Compound; Space group; Theory; Incompressibility [GPa]
hexagonal SrCaNI; P-6m2; PET-OMat-S (machine-learned potential); 45
orthorhombic LuNi4Sn; Cmmm; PET-OMat-S (machine-learned potential); 138